With r2SCAN+rVV10, we obtain for Cu_5 on ML 1T-PtSe2 (most stable three-dimensional or standing geometry) a shortest Cu-Cu distance in the cluster of 2.32 Å, a shortest bond length to surface Se of 2.28 Å, a Bader charge transfer from the cluster to the support (positive when the cluster loses electrons) of 0.56 e, a Σm_Hirshfeld over the cluster atoms (spin only) of 0.0 μ_B and a cluster adhesion energy referenced to the unrelaxed gas-phase cluster in its supported shape (positive means bound) of 4.36 eV.
With rev-vdW-DF2, we obtain for Cp adsorbed on Mo(110) precovered with 11.4 O per nm² (slab area 1.75 × 10⁻¹⁴ cm² per cell) (remark: the layer has a lower arrangement that the search missed) a shortest C-Mo distance (adsorbate C, surface Mo) of 2.35 Å and a d(C–C) in the adsorbate of 1.43 Å.
With r2SCAN+rVV10, we obtain for the reaction Ru(chd)(CO)3 → C9H7O3Ru* + H* (by C-H scission; Ru(chd)(CO)3 = tricarbonyl(1,3-cyclohexadiene)ruthenium) on a-MoO3 surface (4.1 OH nm⁻²) representing the native oxide of molybdenum (1.46 nm² of surface per supercell) (remark: one patch of a glass that a learned potential made) a product-state length of the newly formed H–O bond of 1.00 Å and a product-state length of the newly formed C–O bond of 1.56 Å.
Calculations on Hf-substituted wurtzite GaN (cation-site fraction 6.25%) with compensating cation vacancies (cation-site fraction 2.08%) (fully relaxed Ga44Hf3N48 supercell, one special quasi-random structure) with r2SCAN+rVV10 (remark: not checked against measurements) yield a static dielectric constant perpendicular to c at fixed strain of 9.95 and a static k value along c at fixed strain of 11.31.